At the DFT-PBEsol level, a (11-20)-oriented film of Ga2PSb (approx. thickness 8 Å, As instead of the outermost Sb) shows an ionization potential of 5.1 eV. At the PBE+D4+U level, a sheet of CdHgZn2Cl8 shows an ionization potential of 7.6 eV. According to DFT-r2SCAN, a two-dimensional (2D) nanosheet of Br2ClCr has an ionization potential of 6.9 eV. According to DFT-r2SCAN, the (11-20) surface of SrBi2O6 (space group P-31m) (8.4 Å film) has an ionization potential of 7.2 eV.